Compound & Space group & System & Theory & Remark & Calculated E$_g$ (direct) [eV] \\
\hline
Na$_3$VTe$_4$ & R3m, no. 160 & at a pressure of 4.5 GPa & HSE06 & - & 0.594 \\
sodium orthotantalate & I$\bar{4}$2m, no. 121 & - & r2SCAN & - & 4.610 \\
orthorhombic AsBa4Cl5 & #71 & in the Ba4AsBr5 lattice & DD-r2SCANH & - & 3.394 \\
C22H19NOSe & P1 & at 3 GPa & PBEsol+D3 & - & 1.944 \\
CsScS$_2$ & P6$_3$/mmc, no. 194 & at a pressure of 0.5 GPa & HSE06 & - & 3.612 \\
B$_7$NP$_6$ & I$\bar{4}$m2, no. 119 & +3% equibiaxial strain in (001), other strain components zero & GFN1-xTB (tight binding) & - & 1.900 \\
rhombohedral aluminium carbide & - & - & LC-ωPBE & - & 8.059 \\
Mg2SnTe4 & I-42m & - & RS-DDH & - & 2.132 \\
CdHg$_3$Se$_2$Te$_2$ & Cmm2, no. 35 & - & B1WC & doubtful: the k-mesh, or the interpolation on it, may be too coarse & 0.418 \\
Cd$_2$Hg$_3$Se$_2$TeS$_2$ & Pm, no. 6 & at a pressure of 1.5 GPa & r2SCANh & doubtful & 0.298 \\
Hg$_6$S$_5$Se & C222, no. 21 & in the unit cell of Cd$_6$S$_5$Se & HSE06 & - & 0.295 \\
C$_8$H$_8$OSe$_2$ & P$\bar{1}$, no. 2 & at a pressure of 0.5 GPa & rVV10 & doubtful: the cell isn't fully relaxed & 1.778 \\